* Ga5AlSb5As [P3m1]: r²SCAN (remark: doubtful: the gap is so narrow that the bands may be inverted) conduction-band effective mass 0.09 m_e
* GaAl2NP2 [Imm2]: r²SCAN conduction-band effective mass 0.20 m_e
* MgY2HfO6 [R-3]: GGA-PBEsol conduction-band effective mass 0.61 m_e
* LiInSnTe3Se [P1]: r²SCAN conduction-band effective mass 0.52 m_e